Calculated properties

PBEsol on HSE06 geometries run on 4H-SiC (P63mc), Al_Si–V_C, 4H polytype, charge -2, spin 1/2, on the hexagonal site of Si and the quasi-cubic site of C, about Cs symmetry, nucleus: Si with 4 C at 1.87 to 1.90 Å, 3.13 Å from the atom with the most spin, mean of 2 alike finished: net unpaired spin inside the atomic Voronoi polyhedron = 0.015 electrons
r²SCAN+rVV10 run on bare tungsten(110), reaction AlMe3 → AlMe2* + Me* (AlMe3 = trimethylaluminium), 1.13 nm² periodic slab model (remark: not checked against measurements; other bonds change too) finished: ΔE_rxn (separated reactants → adsorbed products, surface annealed) = -3.26 eV
HSE06 on r²SCAN geometries (VASP) run on BAs (F-43m), Se on As's site at the coherent twin boundary on (111), rotation twin, charge state +1, relative to the same bulk site on the lower-energy side of the polar boundary (remark: not checked against measurements; uncertain by about 0.005 eV from the potential step across the fault) finished: site energy ΔE in a hexagonal (h) stacking environment, 1.1 Å from the centre of the planar defect towards the cation-terminated face = 0.022 eV, E_site (cubic stacking, 1.7 Å from the fault midplane toward the anion face) = 0.004 eV, E_site (cubic stacking, 4.5 Å from the fault midplane toward the anion face) = -0.003 eV
rev-vdW-DF2//r²SCAN+rVV10 run on B2H6 adsorbed on AlN(0001), with NH2 on three in four of the top Al atoms and NH3 on the rest, coverage 1.00 per nm², intact (remark: not checked against measurements; the slab has an unscreened polarization field) finished: adsorption energy, defined as E(adsorbate/surface) − E(surface) − E(free adsorbate) = -0.25 eV
PW6B95-D3(BJ)//ωB97X-D3(BJ) run on the gas-phase oxidative addition Mo(CH2CHCH2)Cp(CO) + HI → MoH(CH2CHCH2)CpI(CO) (remark: the same calculation in ωB97M-V missed its lab check on transition metals' reaction enthalpies) finished: reaction enthalpy ΔH_r (298 K) = -134.5 kJ mol⁻¹
r²SCAN+rVV10 run on polar orthorhombic (Pca21) Hf0.5Zr0.5O2 with Y on 12.5% of the cation sites and Ta on 12.5% of the cation sites, stress-free, one quasi-random Hf12Zr12Y4Ta4O64 cell, uniform polarization reversal through the tetragonal structure (remark: not checked against measurements) finished: activation barrier for ferroelectric switching = 41.9 meV per formula unit, energy of the switched state referenced to the as-built state, dopants staying on the same sites = -3.3 meV per formula unit, P_s = ΔP/2 along the c axis = 52.7 μC cm⁻²
HSE06 (relaxed in HSE06) run on O interstitial in amorphous In-Ga-O (In:Ga = 2:1), site relaxing to a peroxide at q = 0, first O: d(O–Ga) = 1.96, 2.23 Å, second O: d(O–Ga) = 1.96 Å, d(O–In) = 2.28 Å (remark: a learned potential made the glass; not checked against measurements, and a related check on crystals missed; the RPA puts such levels lower in energy; one site in one model) finished: (0/2−) CTL below the CBM = 0.77 eV
DFT-PBEsol run on wurtzite-structure AlN with 16.7% of its cation sites occupied by La, (0001) film, in-plane biaxial strain +1%, a single quasi-random Al40La8N48 configuration, best (lowest) unconstrained path found for reversing P in 48 f.u. (remark: not checked against measurements) finished: activation barrier for ferroelectric switching = 45.7 meV per formula unit
optB88-vdW//rev-vdW-DF2 run on reaction Ti(CH3CH(CH2)O)(CH3CH(CH3)O)* → Ti(CH3CH(CH3)O)* + CH3CH(CH2)O* on Si/Ti-terminated C54-TiSi2(131) (axes a < b < c) (remark: the same calculation in rev-vdW-DF2 missed its lab check; the barrier may be too low, as DFT didn't follow the whole path) finished: forward activation barrier from the adsorbed reactant = 1.58 eV
transition-state theory on r²SCAN+rVV10 run on methylated amorphous SiO2 with 2.8 × 10¹⁴ Si-CH3/cm² and 1.4 × 10¹⁴ OH/cm² (SiOCH model), reaction O-H* + Ru(EtCp)2 → O-Ru(EtCp)* + EtCpH (Ru(EtCp)2 = bis(ethylcyclopentadienyl)ruthenium) at a full inhibitor layer of 1,3-diisopropylimidazol-2-ylidene (bound by IiPr + H* → C9H17N2*; 0.7 per nm²), A = 1.45 nm², P = 10 Pa (remark: not checked against measurements; one patch of a glass that a learned potential made; the slab may have a lower form; with estimated vibrations) finished: Arrhenius E_a of the reaction from the adsorbed state at 250 °C = 2.79 eV, log10 of the pre-exponential factor for the reaction from the adsorbed state in s⁻¹ at 250 °C = 13.2, common logarithm of the forward reaction rate coefficient (per second, from the adsorbed state) at 250 °C = -13.7, base-10 logarithm of the reverse rate coefficient in s⁻¹ at 250 °C = 7.8, Arrhenius activation energy for product desorption into the gas phase at 250 °C = 1.29 eV, log10 of the pre-exponential factor for product desorption in s⁻¹ at 250 °C = 19.2
ωB97M-V/SMD//B3LYP-D4 with no outer waters run on formation of [Ru(C2H4NO2)(H2O)4]⁺ from [Ru(H2O)6]²⁺ and C2H4NO2⁻ with release of 2 H2O in aqueous solution, ligand, in any protonation state: glycinate (remark: this method missed its lab check; the method's mean absolute error on like measurements is 8.1 log units) finished: log10 of the stability constant at 25 °C = 18.6, standard Gibbs energy of reaction (Δ_rG°) at 25 °C = -106.4 kJ mol⁻¹
DFT (r2SCAN) run on TiN(001)/a-Al2O3/TiN(001) stack, O atom (bonded to 3 Al at 1.76 to 1.92 Å; 4.1 Å into the amorphous Al2O3 from the electrode's outer plane) in a stack (remark: one small model of the interface; the stack has a lower, rebuilt form) finished: Bader atomic charge Q_B(O) in the electronic ground state = -1.72 e, occupancy gain of the atom carrying the core hole (states within about ±1 eV of E_F) = 0.00
ωB97M-V//ωB97X-D3(BJ) run on gas-phase dissociation SiCpMe2⁻ → SiCpMe⁻ (rearranged) + CH3 (remark: not checked against measurements) finished: E_diss at 0 K = 3.16 eV
PBE0-D3(BJ)//ωB97X-D3(BJ) run on GeH⁻ formation by electron attachment to gas-phase GeH2 with loss of a neutral hydrogen atom (remark: not checked against measurements) finished: thermodynamic threshold (T = 0 K) = 1.59 eV
PBEsol (partly with r²SCAN force constants) + T-matrix and Boltzmann transport run on zincite (ZnO), Au_Zn defect, off-centre Au configuration, q = -1, n_def = 1 × 10^20 cm^-3, phonon–electron scattering omitted (remark: the same calculation in r2SCAN missed its lab check on dopants that give free carriers; the defect's scattering is probably a little low; the longest shear waves are probably too slow) finished: average inverse phonon lifetime due to defects at 0.5 THz = 0.12 ns⁻¹, average inverse phonon lifetime due to defects at 1 THz = 3.2 ns⁻¹
HSE06 ΔSCF on r²SCAN+rVV10 geometries run on Si(100)-(2×1), with one OH and one H on each dimer, and every OH on the same side of the row, surface O atom (bonded to Si, and to Hf of the adsorbate; level with the adsorbate-free surface's top heavy atom) beside the adsorbed product of the step O-H* + HfCl4 → O-HfCl3* + HCl, coverage 0.85 per nm² (remark: its lab check passed, but had no case like this; the product may have lower forms) finished: O 1s BE (vs. E_vac of the adsorbate-free surface, one-point calibration to experiment) = 535.48 eV
PBE0-D3(BJ) run on gas-phase reaction [AlH3]2 → 2 AlH3 (remark: not checked against measurements) finished: dissociation enthalpy ΔH at 298 K = 155.5 kJ mol⁻¹, entropy of reaction at 298 K and 1 bar = 139 J/(mol K)
ωB97M-V/SMD//B3LYP-D4 run on cleavage of the Si–O bond by aqueous OH⁻ in the Si(OH)3-OSiH3 cluster model of SiO2, 4 additional explicit water molecules, 1 M etchant, associative mechanism (remark: this method missed its lab check; the change with temperature is unreliable) finished: Gibbs energy of activation at 80 °C taken as the largest increase from the reactants or any preceding minimum = 62.8 kJ mol⁻¹, log10 of the per-bond transition state theory rate in s⁻¹ at 80 °C in 1 M etchant = 3.6
optB88-vdW//r²SCAN+rVV10 run on amorphous Al2O3 with 7.2 OH per nm², reaction C3H9Si* + H2 → C3H10Si + H* at a full inhibitor layer of (diethylamino)trimethylsilane (bound by SiMe3(NEt2) + H* → SiC3H9* + C4H11N; 2.7 per nm²), 1.11 nm² cell (remark: r2SCAN+rVV10 missed its lab check on layers' densities and losses; one patch of a glass that a learned potential made; the slab has a lower form) finished: activation barrier relative to the adsorbed state = 2.27 eV, apparent activation energy relative to the separated reactants = 2.19 eV, energy change of reaction from isolated reactants to adsorbed products = 1.05 eV, reaction energy from the separated reactants to the separated products = 1.52 eV, E_des of the gaseous product = 0.47 eV
optB88-vdW//rev-vdW-DF2 run on reaction 20 Mo(s) + Mo(PF3)6(g) → 6 Mo3P(s) + 3 MoF6(g) (remark: this method missed its lab check, putting depositions too far uphill) finished: reaction energy from total electronic energies = -1.92 eV, free energy change of the reaction at 200 °C, 1 bar of each gas = -3.71 eV, free energy change of the reaction at 300 °C, 1 bar of each gas = -4.01 eV, free energy change of the reaction at 400 °C, 1 bar of each gas = -4.32 eV
DFT (r2SCAN) run on La,Sc-codoped polar orthorhombic (Pca2_1) HfO2 with La on 3.12% and Sc on 3.12% of the cation sites and compensating vacancies on 1.56% of the O sites, fully relaxed Hf30LaScO63 supercell, one special quasi-random structure (remark: not checked against measurements) finished: tr(ε_∞)/3 = 4.69
r²SCAN ΔSCF on r²SCAN+rVV10 geometries run on hydroxyl-covered monoclinic ZrO2(-111) with a bridging OH density of 4.5 × 10¹⁴ cm⁻², Si atom (bonded to 2 N and 2 C) of intact adsorbed SiMe2(NMe2)2, coverage = 0.75/nm2 (remark: not checked against measurements; a bond of the surface opens) finished: Si 2p3/2 core-level shift relative to Si bonded to 2 N and 2 C in gas-phase SiMe2(NMe2)2 = 0.32 eV, initial-state part of the Si 2p3/2 shift (relative to Si bonded to 2 N and 2 C in gaseous SiMe2(NMe2)2) = 1.44 eV, final-state (screening) part of the Si 2p3/2 shift (relative to Si bonded to 2 N and 2 C in gaseous SiMe2(NMe2)2) = -1.12 eV
DFT-PBEsol run on Mg-doped monoclinic HfO2 (P21/c) with Mg on 3.12% of cation sites and charge-compensating vacancies on 1.56% of O sites, epitaxially strained to the (001) plane of the polar phase at +2% biaxial strain, in its own lowest-energy orientation, single Hf31MgO63 SQS (remark: not checked against measurements) finished: average low-frequency dielectric constant at constant strain = 17.9, clamped out-of-plane static permittivity, with the long and twofold axes both in the film plane = 20.3, tr(ε_∞)/3 = 4.86, smallest principal static relative permittivity, strain-clamped = 15.1, median principal value of the static relative permittivity tensor, constant strain = 18.2, highest principal static relative permittivity at constant strain = 20.3
RPBE//r²SCAN+rVV10 run on MgCl2 (bulk) (R-3m), etch reaction MgCl2(s) + THF(g) → MgCl2(THF)(g) (remark: only r2SCAN+rVV10 has a lab check's verdict) finished: overall reaction energy per removed atom = 0.57 eV